Task: estimate the r2SCAN result for an O atom (bonded to 3 In and 1 Zn; 2.79 Å from the defect) at an O vacancy (charge +2; the missing O was bonded to 2 In and 2 Zn; nearest metals Zn at 2.0 Å, In at 2.2 Å, Zn at 2.3 Å, In at 2.4 Å and In at 3.6 Å) in amorphous ternary oxide containing indium and zinc in a mole ratio of 2 to 1 (remark: not checked against measurements; a learned potential made the glass; includes a lasting rearrangement of the glass; without the cell's charged background, about 0.2 eV higher per unit of positive charge; with the core hole its sign may differ).
Answer: initial-state O 1s core-level shift (CLS) from the mean O binding energy in the defect-free film 0.59 eV and initial-state oxygen 1s core-electron binding energy minus that of the same atom without the defect 0.24 eV

Task: estimate the r2SCAN result for the 10 non-hydroxyl O atoms (those within 4 Å of the defect) at interstitial H (charge -1; as a hydroxyl; nearest metals Ga at 2.4 Å, Ga at 2.5 Å, Zn at 2.8 Å, Ga at 2.9 Å and Ga at 3.0 Å) in amorphous Ga-Zn oxide (Ga:Zn = 5:1) (remark: not checked against measurements; a learned potential made the glass; metals trap two of the electrons; includes a lasting rearrangement of the glass; without the cell's charged background, about 0.2 eV higher per unit of positive charge).
Answer: mean initial-state O 1s core-level shift (CLS) in binding energy vs. the same atoms without the defect -0.15 eV

Task: estimate the ωB97M-V/SMD//B3LYP-D4 result for the second intermediate in the aqueous cleavage of the Si-Sb bond of Si(OH)3-SbH2 (a cluster model of antimony-doped silicon) by OH⁻ (3 further explicit waters, etchant at 1 mol/L, associative path; at this point: with the bond broken and a new group on the center).
Answer: central Si atomic charge (IAO) 1.94 e and IAO charge on the leaving Sb -0.56 e

Q: What does B3LYP-D4/C-PCM give for the third intermediate in the aqueous cleavage of the Si-N bond of Si(NHSiH3)F2-NHSiH3 (a cluster model of silicon nitride) by HF with HCl (3 further explicit waters, etchant at 1 mol/L, its parts already together, associative path; at this point: adduct)?
A: The Si-N bond distance (bond to the leaving group) is 1.820 angstrom.

Task: estimate the r²SCAN+rVV10 result for m-phase HfO2 (P21/c) containing yttrium at 12.5% and tungsten at 6.25% of all cations (stress-free, one quasi-random Hf26Y4W2O64 cell).
Answer: beta angle of the monoclinic unit cell 99.1 degrees and cell volume normalised by the number of cation sites 34.71 Å3

Q: What does RPBE at r²SCAN's lattice give for Mg on C's site next to O on C's site in C in Fd-3m (charge -2, Cs symmetry)?
A: The mean O–C distance (defect O to 2 C neighbours) is 1.382 angstrom.

Q: What does harmonic transition-state theory on RPBE//rev-vdW-DF2 give for the reaction Ta(NH3)Cp(CO)4* → TaCp(CO)4* + NH3* on N-terminated ε-TaN(10-11)?
A: The log10 of the forward rate constant in s⁻¹ at 200 °C is 7.6, the log10 of the forward rate constant in s⁻¹ at 300 °C is 8.6, the log10 of the forward rate constant in s⁻¹ at 400 °C is 9.4 and the log10 of the reverse rate constant in s⁻¹ at 300 °C, per site at unit coverages is -3.7.

Task: estimate the HSE06 ΔSCF on r²SCAN+rVV10 geometries result for a C atom (bonded to 3 H and C; C-C 1.53 Å) of intact adsorbed GaEt3 on clean β-Si3N4(0001) slab (coverage 0.67 per nm²) (remark: its lab check passed, but had no case like this; the surface is metastable, as it has a lower form; partly dissociated, with a bond stretched by over 18%; at best metastable, as a reacted form is lower).
Answer: binding energy Eb of the carbon 1s level with respect to the vacuum level of the surface without adsorbates (calibrated to one measured line) 290.70 eV

Q: What does LAK on r²SCAN geometries give for a Ga atom (bonded to 4 O; 2.52 Å from the defect) at an O vacancy holding two H (charge +2; as one H on metal and a hydroxyl; the missing O was bonded to 2 Ga and 1 Zn; nearest metals Ga at 1.9 Å, Ga at 1.9 Å, Ga at 3.5 Å, Zn at 3.8 Å and Ga at 3.8 Å) in amorphous ternary oxide containing gallium and zinc in a mole ratio of 1 to 1 (remark: such values missed their lab check; a learned potential made the glass; includes a lasting rearrangement of the glass; the sign means little, as η is near 1)?
A: The nuclear quadrupole coupling constant C_Q of ⁷¹Ga is -25.3 MHz.

Q: What does RPBE//rev-vdW-DF2 give for Si3H8(ad) → SiH3SiH2SiH2(ad) + H(ad) on Co/Si-terminated CoSi(100) precovered with CO at 3.4 × 10¹⁴ cm⁻² (1.17 nm² cell) (remark: an adsorbate has partly split; the top lies below the separated reactants or products)?
A: The activation barrier for the back reaction starting from separately adsorbed products is 0.58 eV.

Q: What does HSE06 give for a Ga–F defect pair (Ga_Zr–F_i) in m-zirconia (in its lowest form at each charge) (remark: not checked against measurements)?
A: The lowest eigenvalue of the elastic dipole tensor in charge state 0 (positive for lattice expansion) is -8.3 eV, the intermediate eigenvalue of the elastic dipole tensor in charge state 0 (positive for lattice expansion) is 2.9 eV and the largest eigenvalue of the defect force-dipole tensor at charge 0 (positive when the defect expands the lattice) is 10.1 eV.

Q: What does r2SCAN give for a free-standing 0.75 nm thick (101) film of W2N (ditungsten nitride) in I41/amd, No. 141 (12 atomic layers, both faces W-terminated and cut 0.94 Å above the next N/W layer, 300 K, current along [010], by projection on atomic spheres) (remark: magnetic here, unlike the bulk, perhaps spuriously; functionals differ widely on its moments; another spin state competes)?
A: The fraction of the ballistic conductance carried by layer 1 from the top (W) is 19.0 %, the fraction of the ballistic conductance carried by layer 2 from the top (W) is 7.4 %, the fraction of the ballistic conductance carried by layer 3 from the top (N) is 2.4 %, the fraction of the ballistic conductance carried by layer 4 from the top (N) is 1.6 %, the fraction of the ballistic conductance carried by layer 5 from the top (W) is 9.5 % and the fraction of the ballistic conductance carried by layer 6 from the top (W) is 10.0 %.